Calculations on SrSnO2 (#160) with PBE yield a mean atomic volume of 19 Å3/atom.
With rigid-ion Morse (force field), we obtain for MgZn2O3 (#36) (-2% biaxial strain in the (010) plane) a total energy per atom referenced to zero strain of 3.959 meV per atom and a mean in-plane stress σ_∥ (positive = tensile) of -2.635 GPa.
Calculations on HfTiGe2O8 (Pm) (+0.8% uniaxial strain along [010]) with PBEsol yield a unit-cell parameter a of 6.011 Å, a lattice parameter b of 3.808 Å, a length of lattice vector c of 8.849 Å, a density of 4.095 g/cm^3, a mean nearest-neighbour (NN) spacing of 1.815 Å and a shortest O–X distance (X in the first shell) of 1.745 Å.
Calculations on a two-dimensional crystal of GaSe (gallium selenide) (+0.8% biaxial strain in its plane) with PBEsol yield a lowest ω_opt(Γ) (< 0 if imaginary) of 53.29 cm-1.